{"formula": "HfMoN2", "sg": "P-6m2", "case": "niobium dopant on a hafnium site, 1 of 9 replaced", "xc": "optB88-vdW", "density of states within about 0.4 eV of the Fermi level [states/eV per atom]": 0.307}
{"formula": "Ag2Al5", "sg": "R-3m", "xc": "SCAN", "density of states within about 0.4 eV of the Fermi level [states/eV per atom]": 0.316}
{"formula": "Ti3Nb3Al2C4", "sg": "P3m1", "case": "mercury dopant on an aluminum site (next to 6 Al and 6 Nb), x_Hg = 25%", "xc": "PBEsol", "density of states within about 0.4 eV of the Fermi level [states/eV per atom]": 0.367}
{"formula": "YRu3B2", "sg": "P6/mmm", "xc": "PBEsol", "density of states within about 0.4 eV of the Fermi level [states/eV per atom]": 0.665}
{"formula": "Pt3Ni3Al2", "sg": "Pmmm", "case": "(001) biaxial strain, ε∥ = +2.4%", "xc": "LDA", "density of states within about 0.4 eV of the Fermi level [states/eV per atom]": 0.860, "largest spin moment on one atom [μB]": 0.000}
{"formula": "NbRuCuAl", "sg": "Pmmm", "case": "neutral copper-on-niobium antisite, supercell of 32 atoms", "xc": "optB88-vdW", "density of states within about 0.4 eV of the Fermi level [states/eV per atom]": 0.518}
{"formula": "fluorite-type CoSi2", "case": "neutral silicon-on-cobalt antisite, supercell of 24 atoms", "xc": "TPSS", "density of states within about 0.4 eV of the Fermi level [states/eV per atom]": 0.246}
{"formula": "BaSrCoNiO5", "sg": "Pmmm", "xc": "WC", "density of states within about 0.4 eV of the Fermi level [states/eV per atom]": 0.693, "spin polarisation near the Fermi level [%]": -76.81, "largest spin moment on one atom [μB]": 2.318}
{"formula": "Cu4Ag2GaSn", "sg": "Amm2", "xc": "r²SCAN", "density of states within about 0.4 eV of the Fermi level [states/eV per atom]": 0.256, "energy of mixing from Cu6GaSn and Ag6GaSn in the P-6m2 structure [meV/atom]": 53.86}
{"formula": "MgAl3", "sg": "Cmmm", "case": "gallium dopant on a magnesium site, 1 of 8 replaced", "xc": "PBE", "remark": "doubtful", "density of states within about 0.4 eV of the Fermi level [states/eV per atom]": 0.330}
{"formula": "ZrCuSiAs", "sg": "P4/nmm", "case": "Ge substituting for As, 1 in 8", "xc": "PBE", "density of states within about 0.4 eV of the Fermi level [states/eV per atom]": 0.206}
{"formula": "rock-salt EuS", "sg": "Fm-3m", "case": "antimony dopant on a sulfur site, x_Sb = 12.5%", "xc": "PBEsol", "density of states within about 0.4 eV of the Fermi level [states/eV per atom]": 0.906, "spin polarisation near the Fermi level [%]": 89.48, "net spin moment of the cell [μB]": 54.91, "largest spin moment on one atom [μB]": 6.741}